{"formula": "diamond cubic silicon", "sg": "No. 227", "case": "Y at an interstitial site (Y(i)), charge +2, spin 1/2, about C3v symmetry, nucleus: Si with 4 Si at 2.31 to 2.35 Å, 4.86 Å from the atom with the most spin", "xc": "DD-PBE0 on HSE06 geometries", "Voronoi spin population of the atom [electrons]": 0.002}